{"formula": "hydroxylated α-cristobalite SiO₂(101) (single silanols, 4.9 OH/nm²)", "case": "band of the O-H stretch of hydrogen-bonded OH bonded to Si (one mode per cell) at the reacting site before the step O-MoCl4* + SiH4 → O-MoHCl3* + SiH3Cl (earlier: MoCl5 binds at O-H and loses Cl as HCl), 1.6 nm² cell", "xc": "rev-vdW-DF2", "remark": "such values missed their lab check in r2SCAN+rVV10", "band position (harmonic approximation) [cm-1]": 3485}